DFT results

In3GaPAs3 in Pmm2 / LDA / mean atomic volume: 25.5 Å3/atom